Computed values

PBE+U run on Ba2MnZn2F10 in C2/m finished: unit-cell parameter a = 18.96 angstrom, b-axis length = 6.120 angstrom, c-axis length = 8.132 angstrom, cell angle beta (conventional cell) = 111.0 deg
r²SCAN run on Sr2HfZrO6 in Amm2 finished: average electron effective mass = 0.60 m_e
PET-OMat-S (machine-learned potential) run on PbHgSSe in R3m (remark: without LO-TO splitting) finished: maximum zone-center phonon frequency (no LO-TO splitting) = 169 1/cm
GGA-PBE run on SiGe in Cm, +0.8% biaxial strain in the (010) plane finished: volume per atom = 22.4 Å3/atom